Simulation summary

Q: What does WC give for LuNaTe2 (R-3m)?
A: The hole effective mass (harmonic mean over directions) is 0.289 mₑ.

Q: What does TM give for IrY3 (Cmcm) (under 8 GPa pressure)?
A: The D(E) averaged from about 0.2 eV below to about 0.2 eV above EF is 1.038 states/eV per atom.